(100)-oriented cubic perovskite BaNbO3 surface, NbO2-terminated, with BaO beneath and, on the other side, BaO-terminated, with NbO2 beneath / r2SCAN meta-GGA / mean surface energy: 1.27 J/m² / mean tensile surface stress averaged over directions: 2.4 N/m
(001)-oriented Fe7Co surface (#71), terminated by 2 Fe, with FeCo beneath and, on the other side, terminated by 2 Fe, with 2 Fe and FeCo beneath / r2SCAN meta-GGA / mean surface energy: 2.57 J/m² / mean tensile surface stress averaged over directions: 1.9 N/m
Ni2CuAl3 (P4/mmm), (001) surface, ending in Al over Ni, Al and Ni and, on the other side, ending in Cu over Al / r2SCAN meta-GGA / mean surface energy: 1.80 J/m² / mean tensile surface stress averaged over directions: 2.8 N/m
(0001)-oriented CuGePSe surface (#160), P-terminated, with Ge beneath and, on the other side, Cu-terminated, with Se beneath / r2SCAN meta-GGA / mean surface energy: 0.59 J/m² / mean tensile surface stress averaged over directions: -0.9 N/m
(10-11)-oriented Ir3Se8 surface (#148), terminated by 2 Se, with 2 Ir beneath and, on the other side, terminated by 2 Se, with Ir beneath / r2SCAN meta-GGA / mean surface energy: 0.77 J/m² / mean tensile surface stress averaged over directions: 1.2 N/m
(0001)-oriented RuNb3S6 surface (#182), Ru-terminated, with 3 S beneath and, on the other side, terminated by 3 S, with 3 Nb beneath / r2SCAN meta-GGA / mean surface energy: 0.98 J/m² / mean tensile surface stress averaged over directions: -0.3 N/m
(110)-oriented Ti6Rh7Al16 surface (#225), Ti2Rh3Al8-terminated, with Ti2Al2 beneath and, on the other side, Ti2Al2-terminated, with 2 Al beneath / r2SCAN meta-GGA / mean surface energy: 1.90 J/m² / mean tensile surface stress averaged over directions: 2.1 N/m
(101)-oriented chalcopyrite CuInS2 surface, Cu-terminated, with S beneath and, on the other side, S-terminated, with In beneath / r2SCAN meta-GGA / mean surface energy: 0.53 J/m² / mean tensile surface stress averaged over directions: -0.1 N/m
(10-11)-oriented CaSc3Rh4 surface (#166), Ca-terminated, with Rh beneath and, on the other side, Rh-terminated, with Sc and Rh beneath / r2SCAN meta-GGA / mean surface energy: 1.75 J/m² / mean tensile surface stress averaged over directions: 2.1 N/m
(101)-oriented CsV2OS2 surface (#123), S-terminated, with CsV beneath and, on the other side, VO-terminated, with S beneath / r2SCAN meta-GGA / mean surface energy: 0.79 J/m² / mean tensile surface stress averaged over directions: 1.2 N/m
half-Heusler NbRuSb (F-43m), (111) surface, ending in Sb over Ru and, on the other side, ending in Nb over Ru / r2SCAN meta-GGA / mean surface energy: 1.98 J/m² / mean tensile surface stress averaged over directions: 0.8 N/m
(110)-oriented antiperovskite Fe3SnC surface, FeSnC-terminated, with 2 Fe beneath and, on the other side, terminated by 2 Fe, with FeSnC beneath / r2SCAN meta-GGA / mean surface energy: 1.75 J/m² / mean tensile surface stress averaged over directions: 0.6 N/m
(001)-oriented Ti3Ta3Si4 surface (#38), terminated by a half layer of Si, with Ti2Si2 beneath and, on the other side, terminated by a half layer of Si, with Ti beneath / r2SCAN meta-GGA / mean surface energy: 2.69 J/m² / mean tensile surface stress averaged over directions: 2.7 N/m
(001)-oriented Gd2Ir3Al9 surface (#63), Gd2Al3-terminated, with 2 Al beneath and, on the other side, terminated by 2 Al, with Al beneath / r2SCAN meta-GGA / mean surface energy: 1.77 J/m² / mean tensile surface stress averaged over directions: 1.7 N/m
(001)-oriented LaNi2Ge2 surface (#139), La-terminated, with Ge beneath and, on the other side, Ge-terminated, with 2 Ni beneath / r2SCAN meta-GGA / mean surface energy: 1.30 J/m² / mean tensile surface stress averaged over directions: 0.4 N/m
Sb16Se21S3 (P-1), (001) surface, ending in 3 Se over S and 4 Sb and, on the other side, ending in 4 Se over 4 Sb / r²SCAN+rVV10 / mean surface energy: 0.21 J/m² / mean tensile surface stress averaged over directions: 0.2 N/m
(01-1)-oriented CoNi7Si8 surface (#2), Si-terminated, with Ni, Ni, Si, Ni, Si, Si and Ni beneath and, on the other side, Ni-terminated, with Si, Si and Ni beneath / r2SCAN meta-GGA / mean surface energy: 2.05 J/m² / mean tensile surface stress averaged over directions: 2.2 N/m
Cr5Ge3 (I4/mcm), (101) surface, ending in half a plane of Cr over Cr and Ge and, on the other side, ending in half a plane of Cr over Ge / r2SCAN meta-GGA / mean surface energy: 1.09 J/m² / mean tensile surface stress averaged over directions: 0.9 N/m
(10-11)-oriented CsK2 surface (#194), terminated by 2 K, with K beneath and, on the other side, Cs-terminated, with Cs and K beneath / r2SCAN meta-GGA / mean surface energy: 0.11 J/m² / mean tensile surface stress averaged over directions: 0.0 N/m
(001)-oriented HfZr5N5 surface (#12), Zr-terminated, with ZrN beneath and, on the other side, ZrN-terminated, with ZrN and HfN beneath / r2SCAN meta-GGA / mean surface energy: 2.30 J/m² / mean tensile surface stress averaged over directions: 1.4 N/m
(001)-oriented ZnInGaSe4 surface (#82), terminated by a half layer of In, with 2 Se beneath / r²SCAN+rVV10 / mean surface energy: 0.89 J/m² / filled surface states above valence top: 0.54 eV / empty surface states below conduction bottom: 0.10 eV / mean tensile surface stress averaged over directions: 0.4 N/m
Zr4GaN2 (Cmcm), (001) surface, ending in ZrGa over Zr and, on the other side, ending in Zr over N / r2SCAN meta-GGA / mean surface energy: 2.05 J/m² / mean tensile surface stress averaged over directions: 3.2 N/m
(010)-oriented ordered YGe0.25Si0.75 surface (#25), Y2GeSi-terminated, with Y2Si2 beneath and, on the other side, Y2Si2-terminated, with Y2GeSi beneath / r2SCAN meta-GGA / mean surface energy: 1.67 J/m² / mean tensile surface stress averaged over directions: 1.1 N/m
(101)-oriented Sr2Ti2As2OF2 surface (#139), As-terminated, with Ti beneath and, on the other side, F-terminated, with Sr beneath / r2SCAN meta-GGA / mean surface energy: 1.10 J/m² / mean tensile surface stress averaged over directions: 0.5 N/m
(111)-oriented V6GeSb surface (#200), Ge-terminated, with 3 V beneath and, on the other side, terminated by 3 V, with Sb beneath / r2SCAN meta-GGA / mean surface energy: 2.30 J/m² / mean tensile surface stress averaged over directions: 1.0 N/m
(11-1)-oriented Ba7SrPd3 surface (#8), terminated by 2 Ba, with 2 Pd beneath and, on the other side, terminated by 2 Ba, with Pd, 2 Ba and Sr beneath / r²SCAN+rVV10 / mean surface energy: 0.46 J/m² / mean tensile surface stress averaged over directions: 0.1 N/m
Ba9Nb10O30 (P-1), (100) surface, ending in half a plane of O over Ba2Nb2O2, 4 O, Ba2Nb2O2, 4 O and BaNb2O2 / r2SCAN meta-GGA / mean surface energy: 1.39 J/m² / mean tensile surface stress averaged over directions: -0.6 N/m
Zr3Al3C5 (P63/mmc), (10-11) surface, ending in Zr over Zr and C and, on the other side, ending in Zr over C / r2SCAN meta-GGA / mean surface energy: 3.19 J/m² / mean tensile surface stress averaged over directions: -1.4 N/m
Mg2InTaO6 (R3), (11-20) surface, ending in O over 2 O and, on the other side, ending in 2 O over O / r2SCAN meta-GGA / mean surface energy: 1.58 J/m² / filled surface states above valence top: 0.82 eV / empty surface states below conduction bottom: 0.43 eV / mean tensile surface stress averaged over directions: 1.0 N/m
(010)-oriented TiW surface (#59), TiW-terminated, with TiW beneath / r2SCAN meta-GGA / mean surface energy: 2.81 J/m² / mean tensile surface stress averaged over directions: 1.9 N/m
(0001)-oriented GaGeAsS surface (#156), S-terminated, with Ga beneath and, on the other side, As-terminated, with Ge beneath / r²SCAN+rVV10 / mean surface energy: 0.13 J/m² / cleavage energy: 16.5 meV/Å² / mean tensile surface stress averaged over directions: 0.1 N/m
Ni2FePdO6 (R3), (01-12) surface, ending in 2 O over NiPd and, on the other side, ending in 2 O over NiFe / r2SCAN meta-GGA / mean surface energy: 1.08 J/m² / mean tensile surface stress averaged over directions: 1.8 N/m